First-principles data

According to r²SCAN, cubic Y₃FeIn [Pm3̄m] has a DOS within ~0.2 eV of EF of 0.798 states/eV per atom, a G_Hill of 28.17 GPa, an E_Hill of 72.01 GPa, a C11 of 95.36 GPa, a C12 of 33.44 GPa and a C44 of 26.45 GPa.

At the EAM (force field) level, tetragonal Ti₃Mo₄ [I4/mmm] shows a G_Hill of 86.05 GPa, an E_Hill of 223.6 GPa, a C11 of 299.8 GPa, a C12 of 141.9 GPa, a C13 of 140.5 GPa and a C33 of 238.5 GPa.

According to mBEEF, Ti2NbMoS8 [Pmm2] (+2% uniaxial strain along [100], other dimensions held) has a calculated Eg of 0.0 eV.

According to HSE06, hexagonal HfAuB₄ [P6/mmm] has a calculated Eg of 0.0 eV.

According to PBEsol, cubic Laves phase YCo₂ (+0.8% biaxial strain in the (111) plane) has a net spin moment of 0.6 Bohr magnetons per atom. Experimentally, unstrained YCo2 (amorphous) has a saturation moment per atom of 1.07 μB (approximate, moment per Co atom).

At the BLYP level, tetragonal ZrNiGe [P4/nmm] shows a V/N of 17 A^3/atom.

According to PET-OMat-S (machine-learned potential), Y4HfRh5 [P4/mmm] (+1% uniaxial strain along [001]) has a V/N of 20 A^3/atom.

At the HSE06 level, hexagonal SrAuAs [P6̄m2] shows a DOS within ~0.2 eV of EF of 0.026 states/eV per atom.